DFT results

DFT (r2SCAN) gives an O atom (bonded to 2 In, 1 Ga and 1 Zn; 2.39 Å from the defect) at an O vacancy holding one H (charge +1; as H on metal; the missing O was bonded to 1 In and 2 Ga; nearest metals Ga at 1.8 Å, Ga at 2.0 Å, In at 2.5 Å, In at 3.2 Å and Zn at 3.2 Å) in amorphous InGaZnO4 (cooled at 270 K/ps) (remark: such values missed their lab check; a learned potential made the glass; includes a lasting rearrangement of the glass) an electric quadrupole coupling constant C_Q of the O-17 nucleus of 3.17 MHz and a ηQ of 0.10.